Rb₄TeSSe₄ (#8), biaxial ε∥ = +0.8%, (100) plane
functional: HSE06 hybrid DFT
calculated direct band gap: 1.803 eV

MgNi₂Ga (#225), at the lattice parameters of MgPd₂Ga
functional: MS1
near-Fermi-level density of states (DOS, window half-width ≈ 0.2 eV): 0.348 states/eV per atom
average Fermi velocity: 6.190 10⁵ m/s
electron spin polarization in an energy window around EF: -11.70 %
largest local magnetic moment (spin contribution): 0.644 μB

Ti₂Nb₂MoNi (#99), biaxial ε∥ = -1.5%, (110) plane
functional: HSE06 hybrid DFT
near-Fermi-level density of states (DOS, window half-width ≈ 0.2 eV): 0.752 states/eV per atom

chalcopyrite magnesium silicon nitride, biaxial ε∥ = +1.2%, (001) plane
functional: DFT (PBEsol)
(001) out-of-plane strain: -1.962 %